We ran HSE06 on a F-on-O substitution paired with an Y-on-Hf substitution in monoclinic HfO<sub>2</sub> (P2<sub>1</sub>/c, monoclinic) (charge +1, spin 1/2, on the O site with 3 Hf at a mean 2.08 Å, about C1 symmetry, nucleus: Y with 6 O at 2.15 to 2.40 Å and 1 F at 2.23 Å, part of the defect, 2.4 Å from the atom with the most spin) and found that its spin density integrated over the atom's Voronoi cell is 0.001 electrons, its spin-up minus spin-down p occupation in the atom's PAW sphere is 0.002 electrons, its d-projected spin magnetization within the atom's PAW sphere is -0.001 electrons and its f component of the site's PAW-sphere spin magnetisation is 0.001 electrons.
When a Sc-on-Si substitution paired with a C-site vacancy in 4H-SiC (P6<sub>3</sub>mc, hexagonal) (4H polytype, charge 0, spin 1/2, on the hexagonal site of C and the quasi-cubic site of Si, about Cs symmetry, nucleus: Si with 3 C at 1.85 to 1.90 Å, 3.23 Å from the atom with the most spin, mean of 2 alike) is calculated with r2SCAN on HSE06 geometries, the spin density integrated over the atom's Voronoi cell is 0.078 electrons.